compound, space group, system, theory, result
CuGa2Ir2MnTi2, "P-4m2, no. 115", "neutral titanium on the copper site (Ti_Cu), supercell size: 32 atoms, reference: pure elements", r²SCAN, E_form -0.29 eV
CoIrNb2, "Pmn2_1, no. 31", -, GGA-PBEsol, E_f -0.33 eV per atom
CrF6InSn, "P3, no. 143", -, rev-vdW-DF2, max. atomic spin moment ms 2.799 Bohr magnetons
Br6CdCsY, "P312, no. 149", "(11-20)-oriented surface, 7.2 Å thick", HSE, conduction band minimum below the vacuum level 2.89 eV